Calculated properties

Formula & Space group & Case & observed & Theory & Remark & Result \\
\hline
ringwoodite (magnesium orthosilicate) & - & iridium on the magnesium site, substitution level 1/8 & undoped Mg2SiO4 (forsterite, Pnma): optical gap = 7.5 eV (single crystal, onset of absorption, possibly excitonic, band gap may be higher, optical transmission) & HSE06 & doubtful & theoretical widest gap near the Fermi level 1.325 eV \\
ordered HfPtSe2.5Te1.5 & Pm & antimony on the selenium site (site 3 of 5), substitution level 1/10 & - & r2SCAN+D3(BJ) & - & lattice constant a 6.304 Å; lattice constant b 3.789 Å; lattice constant c 12.53 Å; mean distance from the doped site to its 3 nearest neighbours 2.846 Å; change in volume per atom -0.645 % \\
Bi2AsSe & R-3m & (11-20) surface, 10.2 Å film & - & HSE06 & - & density of states within about 0.2 eV of the Fermi level 0.168 states/eV per atom \\
SnGaPd2Sr & P4/nmm & (100) facet, 9.2 Å slab & - & r2SCAN & - & mean distance to the nearest neighbour 2.690 Å; distance between the film's outermost nuclei 7.534 Å; shortest distance between two atoms 2.436 Å \\
AgYSSe & R-3m & - & - & PET-MAD-S 1.6 (machine-learned potential) & - & shear modulus (Hill average) 14.26 GPa; Young's modulus (Hill average) 39.97 GPa; elastic constant C11 87.47 GPa; elastic constant C12 69.09 GPa; elastic constant C13 50.12 GPa; elastic constant C33 94.10 GPa \\
K2Sb2STe2Se & P1 & - & - & PET-OMat-S (machine-learned potential) & - & transverse speed of sound in a polycrystal 1.223 km/s; elastic Debye temperature 120.4 K \\
W3Ti & Immm & (010) facet, 8.9 Å slab & - & HSE06 & - & density of states within about 0.2 eV of the Fermi level 0.730 states/eV per atom \\
zinc blende boron phosphide & - & iron on the boron site, substitution level 1/27 & - & PBEsol+U & doubtful: the moment doesn't fit the electron count, so bands are partly filled on this k-mesh & theoretical gap between filled and empty levels 0.000 eV \\
LaSnSe & P4/nmm & (100) surface, 8.4 Å film & - & HSE12 & doubtful & theoretical band gap 0.32 eV \\
In2Pd3PtY2 & P3m1 & germanium on the indium site (next to 6 Pd), substitution level 1/8 & - & N12 & - & density of states within about 0.4 eV of the Fermi level 0.556 states/eV per atom \\
Ta2WMo2 & Fmm2 & neutral Mo vacancy (8-fold site), 35-atom cell & - & r2SCAN+SOC & - & density of states within about 0.4 eV of the Fermi level 0.674 states/eV per atom \\
VRb2Cl3F & Immm & (100) facet, 6.3 Å slab & - & AM05 & not the ground state; doubtful: it includes the strain energy of another functional's geometry & surface energy 0.34 J/m² \\
Sc8As3PTe3 & R-3m & - & - & r2SCAN+SOC & - & density of states within about 0.4 eV of the Fermi level 0.540 states/eV per atom \\
UNa4O5 & I4/m & (001) facet, 6.9 Å slab & - & HISS+SOC & - & electron affinity 1.04 eV \\
SnGe3Si6 & I-4m2 & Ga substituting for Si (next to 2 Ge and 2 Si), 1 in 30 & - & HSE06 & doubtful & substitution energy 0.45 eV \\
MgSr2Ba & C2/m & silver on the magnesium site, substitution level 1/8 & - & r2SCAN & - & density of states within about 0.4 eV of the Fermi level 1.060 states/eV per atom \\
Ga2CuSc & P4/mmm & niobium on the scandium site, substitution level 1/8 & - & HSE06 & - & substitution energy 0.24 eV \\
Sn6CuCo3 & P3m1 & - & - & r2SCAN & - & density 8.407 g/cm³; mean distance to the nearest neighbour 2.569 Å; lattice constant a 4.146 Å; lattice constant c 12.64 Å; mean distance from Cu to its 8 nearest neighbours 2.737 Å; mean distance from Co to its 8 nearest neighbours 2.623 Å \\
RuAsTe & P21/c & (001) surface, 11.7 Å film & - & HSE06 & - & theoretical band gap 0.00 eV \\
Mg5Ni & P4/mmm & (110) surface, 8.8 Å film & - & HSE06 & - & density of states within about 0.2 eV of the Fermi level 0.432 states/eV per atom \\
In3Co2Zr3 & P31m & neutral indium vacancy, 24-atom supercell & - & PBEsol & - & density of states within about 0.4 eV of the Fermi level 0.673 states/eV per atom \\
3R graphite (carbon) & - & substitutional phosphorus dopant, substitution level 1/50 & - & rVV10 & doubtful & net spin moment of the cell 0.481 μB; largest spin moment on one atom 0.037 μB \\
HfLi2Au2Hg & Cm & - & - & PBEsol & - & mean distance from Au to its 10 nearest neighbours 2.858 Å; mean distance from Li to its 10 nearest neighbours 2.854 Å \\
Sn2SiGe3 & Pmm2 & - & - & r2SCAN+SOC & - & density of states within about 0.4 eV of the Fermi level 0.068 states/eV per atom \\